Simulation summary

Compound  Space group  Case  measured  Method  Remark  Result
rhombohedral As₂NaSn₂  No. 166  (112̄0) facet, t_film = 4.1 Å  -  r2SCAN  doubtful: it includes the strain energy of another functional's geometry  E_surf 0.55 J/m^2
Ti2MoWC2N2  Pm  -  -  HSE06  -  net magnetic moment μ 0.25 μB per atom
CrMnTe2  P-3m1  (11-20) surface, 8.4 Å film  -  LDA  -  electron work function 4.43 eV
monoclinic Cd₄MgO₆Zn  No. 8  -  -  SevenNet-0 (machine-learned potential)  -  bulk modulus B_0 102 GPa
monoclinic silicon diselenide (SiSe₂)  No. 15  Br atom occupying a Se lattice site, substitution level 1/24  -  rSCAN  -  net spin magnetic moment per cell 1 μB; max. atomic spin moment m_s 0.133 μB
triclinic Hf₄S₁₂SnTi  No. 2  isolated sheet, 2-layer-thick film  -  rev-vdW-DF2  -  calculated bandgap 0.45 eV
GaAlAs2  Pmc21  -  -  PBEsol  -  V/N 23.0 Å³ per atom
LiFe6Ge4  R-3m  (0001) surface, 12.7 Å film  -  PBEsol  not the ground state  net magnetic moment μ 0.91 μB per atom
LiZn3  P63/mmc  neutral Li vacancy, 24-atom cell  -  PBE  doubtful  density of states N(E) averaged over approximately E_F ± 0.4 eV 0.249 states/eV per atom
tetragonal N₂ScY  No. 123  (110) facet, t_film = 7.0 Å  -  PBEsol  -  CBM depth below vacuum 3.13 eV
tetragonal GeLaSn  No. 119  (100) facet, t_film = 4.3 Å  -  r2SCAN  -  electron work function 3.51 eV
hexagonal Al₆LaY  No. 187  neutral La vacancy, cell size N_atoms = 48  -  r2SCAN  -  density of states N(E) averaged over approximately E_F ± 0.4 eV 0.360 states/eV per atom
monoclinic Cl₈HfZr  No. 3  -  -  PBE  doubtful  hole effective mass (harmonic mean over directions) 2.132 mₑ
rhombohedral AlGaLa₂O₆  No. 148  -  -  PBE  doubtful: it includes the strain energy of another functional's geometry  ΔE_mix vs. R3̄c LaGaO₃ and R3̄c LaAlO₃ 4.023 meV atom⁻¹
B20 NiSi  P213  (001) surface, 8.9 Å film  -  PBEsol  -  E_surf 1.08 J/m^2
cubic CoTi  No. 221  -  -  PBEsol  -  V/N 12.6 Å³ per atom
cubic cuprous oxide (Cu₂O)  No. 224  Mn atom occupying a Cu lattice site, substitution level 1/32  -  PBEsol  doubtful: the moment doesn't fit the electron count, so bands are partly filled on this k-mesh  net spin magnetic moment per cell 4.242 μB; max. atomic spin moment m_s 3.216 μB
Na2ZnTaO4  P-6m2  neutral Na-on-Zn antisite, 32-atom cell, from the pure elements  -  PET-OMat-S (machine-learned potential)  -  ΔE_f -1.57 eV
monoclinic Cl₈Hg₃S₂Sb₂  No. 12  -  -  rVV10  -  formation enthalpy -0.81 eV/atom
beta-silver telluride  -  (001) facet, t_film = 15.2 Å  -  PBEsol  -  electron work function 4.19 eV
rhombohedral Se₂SnZn  No. 160  isolated sheet, 1-layer  -  r²SCAN+D3(BJ)  -  hole effective mass (harmonic mean over directions) 0.253 mₑ
B20 RhSn  -  (001) facet, t_film = 5.1 Å  -  rSCAN  -  electron work function 4.48 eV
Co  Fm-3m  (111) surface, 10.2 Å film  Co (Fm-3m): mean surface energy 2.282 J/m² (high temperature, near melting point)  MACE-MPA-0 (machine-learned potential)  -  E_surf 2.26 J/m^2
trigonal AlGa₃N₄  No. 156  neutral N vacancy (site 3 of 4), cell size N_atoms = 32  -  revPBE+D3  doubtful  net spin magnetic moment per cell 0.500 μB; max. atomic spin moment m_s 0.030 μB